When a neutral Ca vacancy in Ca2Au4AgAl3 (space group P-4m2) (30-atom cell, from the pure elements) is calculated with r2SCAN+rVV10, the E_form is 3.40 eV. We ran DFT-r2SCAN on the neutral point defect V_Tl in triclinic TlBi2Cl7 (thallium bismuth chloride) (space group #2) (40-atom cell, from the pure elements) (remark: doubtful: it includes the strain energy of another functional's geometry) and found that its E_form is 3.34 eV. We ran DFT-PBEsol on the neutral point defect V_Se in orthorhombic Zn3SSeTe (space group #44) (30-atom cell, from the pure elements) and found that its E_form is 3.52 eV. We ran DFT-PBEsol on the neutral point defect V_O (site 1 of 2) in orthorhombic ordered Mg0.5Zn0.5O (space group #26) (32-atom cell, from the pure elements) and found that its E_form is 4.79 eV. When the neutral point defect V_C (next to 3 Si and 1 Sn) in triclinic ordered Sn0.5Si3Ge2.5C (space group #1) (28-atom cell, from the pure elements) is calculated with DFT-r2SCAN, the E_form is -0.35 eV. When the neutral point defect V_O (next to 1 Nb) in tetragonal Sr2NbO4 (strontium niobium oxide) (space group #139) (35-atom cell, from the pure elements) is calculated with OFR2 (remark: doubtful: it includes the strain energy of another functional's geometry), the E_form is 5.72 eV. We ran DFT-HSE06 on the neutral point defect V_W (site 1 of 3) in orthorhombic Ta-W-Mo compound TaW5Mo6 (space group #71) (24-atom cell, from the pure elements) (remark: doubtful: it includes the strain energy of another functional's geometry) and found that its E_form is 4.70 eV. We ran DFT-r2SCAN on a neutral O vacancy (site 6 of 7) in H2Ti6O13 (space group C2/m) (42-atom cell, from the pure elements) and found that its E_form is 5.62 eV. When a neutral Mg-on-Pd antisite (site 1 of 4) in Mg2Pd9Au (space group P4/mmm) (24-atom cell, from the pure elements) is calculated with DFT-PBEsol, the E_form is -1.63 eV. We ran PET-OMAD-S (machine-learned potential) on a neutral Rh vacancy in Mg3RhPt2 (space group P-3m1) (48-atom cell, from the pure elements) and found that its E_form is 0.69 eV. When the neutral point defect V_O (next to 1 Ti) in trigonal Pb3Zr2TiO9 (lead zirconium titanium oxide) (space group #156) (30-atom cell, from the pure elements) is calculated with DFT-HSE06 (remark: doubtful: it includes the strain energy of another functional's geometry), the E_form is 4.84 eV. When a neutral Al-on-Cu antisite in Sr2Cu3Al6 (space group P31m) (33-atom cell, from the pure elements) is calculated with SevenNet-l3i5 (machine-learned potential), the E_form is 0.17 eV. We ran WC on the neutral point defect V_Sc in rhombohedral Sc6NbO12 (scandium niobium oxide) (space group #148) (38-atom cell, from the pure elements) (remark: doubtful: it includes the strain energy of another functional's geometry) and found that its E_form is 12.16 eV. We ran r2SCAN-L on the neutral point defect Si_i in monoclinic Ca2Al3Si4 (calcium aluminum silicide) (space group #4) (36-atom cell, from the pure elements) (remark: doubtful: it includes the strain energy of another functional's geometry) and found that its E_form is 2.32 eV. When a neutral Pt vacancy in SnPtSe4 (space group P-3m1) (48-atom cell, from the pure elements) is calculated with r2SCAN+D3(BJ)-ATM (remark: doubtful: it includes the strain energy of another functional's geometry), the E_form is 3.45 eV. We ran DFT-PBEsol on the neutral point defect V_Rb in monoclinic RbBeI3 (rubidium beryllium iodide) (space group #12) (30-atom cell, from the pure elements) and found that its E_form is 3.97 eV. We ran PET-OMAD-S (machine-learned potential) on the neutral point defect V_Rb in monoclinic Rb2Te5 (rubidium telluride) (space group #12) (28-atom cell, Rb-rich) and found that its E_form is 2.41 eV. When the neutral point defect V_Hf (site 2 of 2) in rhombohedral Hf4InTe8 (hafnium indium telluride) (space group #166) (26-atom cell, from the pure elements) is calculated with DFT-PBEsol (remark: doubtful), the E_form is 3.85 eV. When the neutral point defect V_Pd (5-fold site) in tetragonal Pd2CaGeSi (space group #129) (30-atom cell, from the pure elements) is calculated with DFT-r2SCAN, the E_form is 1.58 eV. We ran DFT-r2SCAN on the neutral point defect V_Al (site 2 of 4) in monoclinic ordered Sc0.25Ga0.125Al0.625N (space group #8) (64-atom cell, from the pure elements) and found that its E_form is 9.62 eV. We ran DFT-HSE06 on the neutral point defect V_Te (site 3 of 3) in trigonal Zn4Cd2S3Te3 (space group #156) (48-atom cell, from the pure elements) (remark: doubtful: it includes the strain energy of another functional's geometry) and found that its E_form is 3.40 eV. We ran PET-OMAD-S (machine-learned potential) on the neutral point defect Sc_i in trigonal Sc-Au-Ga compound Sc2AuGa3 (space group #156) (36-atom cell, from the pure elements) and found that its E_form is 1.93 eV. We ran PET-MAD-S 1.6 (machine-learned potential) on the neutral point defect N_i in tetragonal Ni6In2N (nickel indium nitride) (space group #123) (36-atom cell, from the pure elements) and found that its E_form is 2.31 eV. We ran SevenNet-l3i5 (machine-learned potential) on the neutral point defect N_i in sudovikovite (platinum diselenide) (27-atom cell, Se-rich) (remark: doubtful: it includes the strain energy of another functional's geometry) and found that its E_form is 2.94 eV.